formula; case; theory; result
pre-reactive complex for the protonolysis reaction Ta(CH3)3Cl2 + PH3 → Ta(CH3)2(PH2)Cl2 + CH4 in the gas phase; multiplicity: singlet; ωB97X-D3(BJ); "Ta-C distance (bond that the reaction breaks) 2.19 Å; Ta-C Mayer bond order (bond that the reaction breaks) 1.05; H-P distance (bond that the reaction breaks) 1.41 Å; H-P Mayer bond order (bond that the reaction breaks) 0.96; Ta-P distance (bond that the reaction forms) 2.60 Å; Ta-P Mayer bond order (bond that the reaction forms) 0.65"
gas-phase protolysis TaH3Cp2 + CH3C(O)OH → TaH3(CH3C(O)O)Cp + CpH; -; ωB97X-D3(BJ); "Ta-C distance (reacting bond in the first reactant) 2.38 Å; Ta-C Mayer bond order (reacting bond in the first reactant) 2.00; Hirshfeld charge on the Ta in the first reactant 0.25 e; H-O distance (reacting bond in the second reactant) 0.97 Å; H-O Mayer bond order (reacting bond in the second reactant) 0.95"
the transition state of the gas-phase protolysis Ta(CH3)3Cl2 + CH3SH → Ta(CH3S)(CH3)2Cl2 + CH4; singlet path; ωB97X-D3(BJ); "Ta-C distance (breaking bond) 2.34 Å; Ta-C Mayer bond order (breaking bond) 0.73; H-S distance (breaking bond) 1.54 Å; H-S Mayer bond order (breaking bond) 0.56; Ta-S distance (forming bond) 2.57 Å; Ta-S Mayer bond order (forming bond) 0.67"
the reactant complex of the gas-phase ligand exchange TaCp(CO)4 + Al(CH3)3 → Ta(CH3)(CO)4 + Al(CH3)2Cp; singlet; ωB97X-D3(BJ); "Ta-C distance (bond that the reaction breaks) 2.38 Å; Ta-C Mayer bond order (bond that the reaction breaks) 1.95; Al-C distance (bond that the reaction breaks) 1.97 Å; Al-C Mayer bond order (bond that the reaction breaks) 1.04; Ta-C distance (bond that the reaction forms) 4.63 Å; Ta-C Mayer bond order (bond that the reaction forms) 0.00"
silyl-transfer reaction Ta(CH3)3Cl2 + Si2H6 → Ta(SiH3)(CH3)2Cl2 + SiH3CH3 in the gas phase; -; ωB97X-D3(BJ); "Ta-C distance (reacting bond in the first reactant) 2.14 Å; Ta-C Mayer bond order (reacting bond in the first reactant) 1.10; Hirshfeld charge on the Ta in the first reactant 0.68 e; Si-Si distance (reacting bond in the second reactant) 2.33 Å; Si-Si Mayer bond order (reacting bond in the second reactant) 0.95; Hirshfeld charge on the Si at the reaction site in the second reactant 0.2 e"